| Formula | Space group | Case | Functional | Outward relaxation of surface S atoms relative to the slab center [Å] |
|---|---|---|---|---|
| K$_2$MnP$_2$S$_6$ | P2$_1$/c | (001) surface plane, terminated by 2 S over P | r2SCAN+rVV10 | -0.10 |